Simulation summary

LuMoRu2 (Fm-3m) | r2SCAN+rVV10 | formation energy -0.10 eV per atom
AcCaGe₃ (Cmcm) | r2SCAN meta-GGA | formation energy -0.71 eV per atom